[r2SCAN with HSE06 band edges] CuAu-ordered CuAlS₂, N_S center (remark: further charges may be stable): emission width at 300 K (electron capture at charge 0) = 0.26 eV
[r2SCAN with HSE06 band edges] monoclinic AuInS (P2₁/c), Cr_In center (remark: further charges may be stable): emission width at 300 K (hole capture at charge -1) = 0.25 eV
[r2SCAN with HSE06 band edges] Ca4Ta2O9 (P21/c), V on Ta's site, site 4e at 0.17 0.51 0.34 (remark: further charges may be stable): emission width at 300 K (hole capture at charge -1) = 0.68 eV
[r2SCAN with HSE06 band edges] cubic Sc₄C₃ (I4̄3d), Cᵢ center (remark: further charges may be stable): emission width at 300 K (electron capture at charge -1) = 0.29 eV
[r2SCAN with HSE06 band edges] Ca2V2O7 (C2/m), Si on V's site (remark: further charges may be stable): emission width at 300 K (electron capture at charge 0) = 0.65 eV
[r2SCAN with HSE06 band edges] MgZn3S4 (I-42m), Mg vacancy (remark: further charges may be stable): emission width at 300 K (electron capture at charge -1) = 0.38 eV
[r2SCAN with HSE06 band edges] monoclinic ZnWO₄, Hᵢ center (remark: further charges may be stable): emission width at 300 K (hole capture at charge 0) = 0.64 eV
[r2SCAN+rVV10 with HSE06 band edges] orthorhombic Cs₂Te₂ (Pbam), Sb_Te center: emission width at 300 K (electron capture at charge 0) = 0.30 eV
[r2SCAN with HSE06 band edges] α-CuAlCl₄, Ni_Cu center: emission width at 300 K (electron capture at charge +1) = 0.33 eV
[DD-RSH-CAM] tungstenite (WS₂) (P6₃/mmc), F_S center: emission width at 300 K (electron capture at charge +1) = 0.39 eV
[r2SCAN with HSE06 band edges] monoclinic Na₂Ca₃B₅O₈(SO₄)₂(OH)₂Cl (C2/c), Se_Cl center: emission width at 300 K (electron capture at charge 0) = 0.82 eV
[HSE] alpha-TeO₂ (P4₁2₁2), Sn_Te center (remark: further charges may be stable): emission width at 300 K (hole capture at charge -1) = 0.68 eV